First-principles data

Crystal & Symmetry & Case & Functional & Result \\
\hline
copper tetraborate (CuB4O7) & Cmcm & (010)-oriented surface, outermost layer O, subsurface 2 B (out of B2O4), Cu, 4 O (out of B2O4) and 2 O, from the bulk band edges & hybrid DFT (HSE06) & ionisation energy 7.66 eV \\
LuBiO3 & Pnma & (001)-oriented surface, outermost layer 2 O, subsurface O, from the bulk band edges & DFT (r2SCAN) & E_vac − E_CBM 1.70 eV \\
C20H20F6O4PS12 & P-1 & neutral H vacancy, site 2i at 0.22 0.32 0.12, H-rich & r2SCAN+rVV10 & defect formation enthalpy ΔHf 1.53 eV \\
arsenic triselenide (As2Se3) & P-1 & fluorine dopant on a selenium site, crystallographic site 2i, (x, y, z) = (0.32, 0.78, 0.89) & DD-RSH-CAM & ε(−1/+1) − Ev 1.04 eV; Ec − ε(−1/+1) 1.10 eV \\
Sr2ZnAl3 & Cm & (001)-oriented surface, outermost layer Sr, subsurface Al and, on the other side, outermost layer Sr, subsurface Zn & DFT (r2SCAN) & average surface energy of the two slab faces 0.56 J/m²; azimuthally averaged mean surface stress (tensile > 0) 0.5 N/m \\
BaAl4S7 & Pmn21 & interstitial H & r2SCAN with HSE06 band edges & ε(−1/+1) − Ev 2.35 eV; Ec − ε(−1/+1) 1.80 eV \\
Ba(AsF6)F & P-1 & Y on Ba's site & hybrid DFT (HSE06) & ε(−1/+1) − Ev 4.05 eV; Ec − ε(−1/+1) 2.34 eV \\
diamond (carbon) & - & complex of aluminum at a substitutional site and beryllium at a substitutional site & DFT (r2SCAN) & ε(0/+1) − Ev 0.19 eV; acceptor ionization energy (−1/0) 0.92 eV \\